| formula | case | theory | remark | ground-state QTAIM charge of Hf [e] | final-state Bader charge of Hf, including the core-hole charge [e] | increase in the adsorbate's Bader electron population with the core hole (an overestimate of the charge transfer) |
|---|---|---|---|---|---|---|
| a-HfO2 with OH coverage of 6.7 nm⁻² | Hf atom (in C6H16HfN2; bonded to 2 N, and to 3 O of the surface) of the adsorbed product of the step O-H* + O-Hf(NEtMe)3* → (O)2Hf(NEtMe)2* + HNEtMe (earlier: Hf(NEtMe)4 binds at O-H and loses NEtMe as HNEtMe), adsorbed at a surface density of 0.84 × 10¹⁴ per cm² | r²SCAN on r²SCAN+rVV10 geometries | one small patch, and a learned potential made the glass; the product may have lower forms | 2.48 | 2.53 | 0.39 |